Calculated properties

compound  symmetry  method  elastic constant (C44) [GPa]  elastic constant (C55) [GPa]  elastic constant (C66) [GPa]  elastic constant (C15) [GPa]  elastic constant (C25) [GPa]  elastic constant (C35) [GPa]
Y5As4Te  C2/m  r²SCAN+rVV10  49.5  61.4  76.5  -7.3  -17.0  25.0